{"compound": "a-InGaZnO4 model prepared by cooling at 270 K/ps", "system": "H atom (of a hydroxyl; nearest O at 0.976 and 1.85 Å; its O has In at 2.31 Å (which has 4 O), In at 2.40 Å (6 O), In at 2.46 Å (7 O), In at 2.57 Å (6 O)) at interstitial H (charge -1; as a hydroxyl; nearest metals Zn at 2.3 Å, In at 2.5 Å, In at 2.6 Å, In at 2.7 Å and In at 2.9 Å)", "method": "HSE06 on r2SCAN geometries", "remark": "such values missed their lab check, which had only other elements; a learned potential made the glass; metals trap two of the electrons, and in HSE06 such forms are almost never as stable as charge +1", "quadrupole coupling C_Q of ²H [MHz]": 0.265, "field-gradient asymmetry η": 0.02}
{"compound": "clean AlN(11-20) slab", "system": "neutral Si atom on Al's site, simulation cell of area 1.07 nm²", "method": "r2SCAN+rVV10", "remark": "its k-points omit Γ, so the gap may be too wide; the reference has a trapped carrier, so it depends on that one's depth", "highest occupied level of the slab (with Si in the third atomic layer, relative to vacuum) [eV]": -3.43, "lowest unoccupied level of the slab (with Si in the third atomic layer, relative to vacuum) [eV]": -2.42, "highest occupied level of the slab (with Si in the fifth atomic layer, relative to vacuum) [eV]": -3.27, "lowest unoccupied level of the slab (with Si in the fifth atomic layer, relative to vacuum) [eV]": -2.50}
{"compound": "Ti(NH2)F adsorbed on the N/Ti termination of TiN(100)", "method": "rev-vdW-DF2", "remark": "this method missed its lab check", "formation energy (against Ti(s), HF(g), NH3(g) and H2(g)) [eV]": -2.83}
{"compound": "monoclinic hafnium dioxide", "space_group": "No. 14", "system": "vacant oxygen site next to an yttrium-on-hafnium substitution, charge 0, spin 1/2, on the O site with 3 Hf at a mean 2.08 Å, about C1 symmetry, nucleus: O with 3 Hf at 2.05 to 2.11 Å, 2.11 Å from the atom with the most spin", "method": "DFT-HSE06", "remark": "the sign means little, as η is near 1", "quadrupole coupling eQVzz/h of ¹⁷O [MHz]": 1.37, "field-gradient asymmetry η": 0.93}